DFT results

Task: estimate the r2SCAN meta-GGA result for a Zn atom (bonded to 4 O at 1.89 to 1.99 Å) in a-InGaZnO4 (defect-free, quenched sample 6) (remark: such values missed their lab check; a learned potential made the glass).
Answer: ⁶⁷Zn NMR quadrupolar coupling parameter C_Q -18.0 MHz and η_Q 0.83